First-principles data

compound & symmetry & functional & remark & ΔE$_f$ [eV per atom] \\
\hline
monoclinic BiAuSrSe$_3$ & #11 & LDA & doubtful: it includes the strain energy of another functional's geometry & -0.8 \\